compound & space group & system & theory & remark & formation energy of a close antisite pair [eV] \\
\hline
Pd$_{5}$InSe & P4/mmm & In–Pd antisite pair, charge: 0 & DFT-r2SCAN & - & 2.01 \\
bixbyite diindium trioxide & Ia-3 & In–O antisite pair, charge: 0 & DFT-r2SCAN & ends as another defect, in which an exchanged atom lies far from the site that it was given & 12.44 \\
Sr$_{3}$In$_{11}$ & Immm & In–Sr antisite pair, charge: 0 & DFT-r2SCAN & - & 1.29 \\
Ta3Ga2 & P4/mbm & Ga and Ta on each other's sites, charge: 0 & DFT-r2SCAN & - & 4.42 \\
Fe2AlGe & Fm-3m & Al and Ge on each other's sites, charge: 0 & DFT-r2SCAN & - & -0.12 \\
Sr3Ni2O6 & R-3c & Ni and Sr on each other's sites, charge: 0 & r2SCAN+U & - & 3.07 \\
GeV$_{4}$Se$_{8}$ & I-4m2 & Ge–V antisite pair, charge: 0 & DFT-r2SCAN & - & 1.09 \\
Cu$_{3}$AsS$_{4}$ & Pmn2$_{1}$ & As–Cu antisite pair, charge: 0 & DFT-r2SCAN & - & 1.97 \\
SrNi$_{2}$P$_{2}$ & I4/mmm & Ni–Sr antisite pair, charge: 0 & DFT-r2SCAN & ends as another defect, in which an exchanged atom lies far from the site that it was given & 5.04 \\
SrCuAs & P6$_{3}$/mmc & As–Cu antisite pair, charge: 0 & DFT-r2SCAN & - & 2.87 \\
ordered ZnSe$_{0.75}$S$_{0.25}$ & R3m & S–Se antisite pair, charge: 0 & DFT-r2SCAN & - & -0.08 \\
Al$_{3}$TiN$_{4}$ & Pm-3m & Al–Ti antisite pair, charge: 0 & DFT-r2SCAN & - & -1.20 \\